1. HfAg2In in P2/m, #10: DFT (PBEsol) (remark: without LO-TO splitting) top zone-centre optical mode 178 1/cm
2. MgSc2Pd3 in P4/mmm, #123, uniaxial strain ε = +3.6% along [110]: DFT (PBEsol) (remark: without LO-TO splitting) top zone-centre optical mode 289 1/cm
3. Rb2Na2HgAs2 in R-3m, #166: PET-MAD-S 1.6 (machine-learned potential) (remark: without LO-TO splitting) top zone-centre optical mode 240 1/cm
4. monoclinic Ag2CO3, at 7.5 GPa: DFT (PBEsol) (remark: without LO-TO splitting) top zone-centre optical mode 1537 1/cm
5. Sr3In2O5Se in P4/mmm, #123, at the lattice parameters of Ba3In2O5Se: SevenNet-0 (machine-learned potential) (remark: without LO-TO splitting) top zone-centre optical mode 598 1/cm
6. BaPbCdO2Br2 in Cm, #8: HSEsol (remark: without LO-TO splitting) top zone-centre optical mode 521 1/cm
7. ZnY2GeO6 in R-3, #148: DFT (PBEsol) (remark: without LO-TO splitting) top zone-centre optical mode 691 1/cm
8. chalcopyrite CuGaSe2, ε_biax = -0.5% in the (100) plane: DFT (r2SCAN) (remark: without LO-TO splitting) top zone-centre optical mode 246 1/cm [experimental value: unstrained CuGaSe2 (chalcopyrite, I-42d): highest zone-centre phonon 273 cm⁻¹ (single crystal, E mode, Raman)]